Calculated properties

Formula & Space group & System & Method & Remark & Result & measured \\
\hline
Ba1 Ca3 La1 Sr1 & I4/mmm & - & HSE12s & - & density of states within about 0.4 eV of the Fermi level 1.326 states/eV per atom; energy of mixing from BaSr2Ca3 and BaLa2Ca3 in the P4/mmm structure 26.16 meV/atom & - \\
Co1 Mn1 Ni3 & Cm & - & DFT-PBEsol & - & density of states within about 0.4 eV of the Fermi level 1.372 states/eV per atom; spin polarisation near the Fermi level -13.47 %; shear modulus (Hill average) 99.39 GPa; Young's modulus (Hill average) 254.1 GPa; highest zone-centre vibration of the computed cell 276.6 cm⁻¹; largest spin moment on one atom 2.922 μB & - \\
Ir1 Pb1 & P63/mmc & - & DFT-PBEsol & - & density of states within about 0.4 eV of the Fermi level 0.617 states/eV per atom; highest zone-centre vibration of the computed cell 164.7 cm⁻¹ & - \\
Cd1 In3 Mg2 Sc6 & C2/m & biaxial ε∥ = -1.2%, (100) plane & HISS & - & density of states within about 0.4 eV of the Fermi level 0.466 states/eV per atom; energy relative to the unstrained cell 2.870 meV/atom; mean in-plane stress, positive in tension -1.721 GPa & - \\
LiAu (lithium auride) & P4/nmm & (4,4) superlattice & AM05 & - & density of states within about 0.4 eV of the Fermi level 0.328 states/eV per atom & - \\
Ni3 Zr1 & Fmmm & - & DFT-HSE06 & - & density of states within about 0.4 eV of the Fermi level 0.401 states/eV per atom; highest zone-centre vibration of the computed cell 239.6 cm⁻¹ & - \\
TiNbN & P4/nmm & - & DFT-PBEsol & - & density of states within about 0.4 eV of the Fermi level 0.573 states/eV per atom; highest zone-centre vibration of the computed cell 608.2 cm⁻¹ & - \\
Ge3 Pb1 Ti8 & Imm2 & - & HISS & - & density of states within about 0.4 eV of the Fermi level 0.387 states/eV per atom & - \\
Al1 C2 Nb3 & P63/mmc & - & DFT-PBEsol & - & density of states within about 0.4 eV of the Fermi level 0.282 states/eV per atom & - \\
MnGaSn & I4mm & +1% biaxial strain in the (001) plane & DFT-PBEsol & - & density of states within about 0.4 eV of the Fermi level 0.657 states/eV per atom; highest zone-centre vibration of the computed cell 209.3 cm⁻¹; largest spin moment on one atom 2.636 μB; energy relative to the unstrained cell 1.323 meV/atom; mean in-plane stress, positive in tension 1.271 GPa & - \\
Co1 Ge3 Pt2 Ti3 & R32 & - & r²SCAN+rVV10 & - & density of states within about 0.4 eV of the Fermi level 0.575 states/eV per atom & - \\
ordered Y3MgAl0.5In1.5 & I4mm & keeping the Y6Zn2AlIn3 lattice & DFT-r2SCAN & - & density of states within about 0.4 eV of the Fermi level 0.568 states/eV per atom & - \\
Ag2 Al1 Ti1 & Cmcm & - & PBEsol+SOC & - & density of states within about 0.4 eV of the Fermi level 0.756 states/eV per atom & - \\
Ga1 Ir1 O4 & I41md & - & DFT-r2SCAN & - & density of states within about 0.4 eV of the Fermi level 0.353 states/eV per atom & - \\
NbTeS4 & C2/m & - & HSE06+D3(BJ) & - & density of states within about 0.4 eV of the Fermi level 0.404 states/eV per atom; highest zone-centre vibration of the computed cell 349.8 cm⁻¹ & - \\
Ni2 Ta1 & Cmcm & keeping the TaPt2 lattice & DFT-r2SCAN & - & density of states within about 0.4 eV of the Fermi level 0.478 states/eV per atom; highest zone-centre vibration of the computed cell 181.6 cm⁻¹ & - \\
Al2 Co1 Ti2 & I4mm & - & DFT-r2SCAN & - & density of states within about 0.4 eV of the Fermi level 0.751 states/eV per atom & - \\
ordered Sn0.5Si0.5Pb & R3m & - & DFT-PBEsol & - & density of states within about 0.4 eV of the Fermi level 0.198 states/eV per atom; highest zone-centre vibration of the computed cell 276.2 cm⁻¹ & - \\
Mn3GaN & P4/mmm & - & DFT-PBEsol & not the ground state & density of states within about 0.4 eV of the Fermi level 0.928 states/eV per atom; largest spin moment on one atom 1.532 μB & Mn3GaN (cubic, Pm-3m): ordered moment 2.34 μB (for Mn, 4.2 K) \\
Fe2 O4 Pb1 & Fd-3m & - & DFT-PBEsol & not the ground state; doubtful: two programs disagree under PBEsol & density of states within about 0.4 eV of the Fermi level 0.726 states/eV per atom & - \\
Cu2PdSn & P4/mmm & - & mBEEF & - & density of states within about 0.4 eV of the Fermi level 0.363 states/eV per atom & - \\
Au2 Cu1 Sb1 Se4 & I-4 & - & DFT (LDA) & - & density of states within about 0.4 eV of the Fermi level 0.422 states/eV per atom & - \\
Ir1 Rh1 & R-3m & - & BLYP & - & density of states within about 0.4 eV of the Fermi level 1.197 states/eV per atom & - \\
O2 Pb1 Zr2 & I4/mmm & - & DFT-r2SCAN & - & density of states within about 0.4 eV of the Fermi level 0.433 states/eV per atom & - \\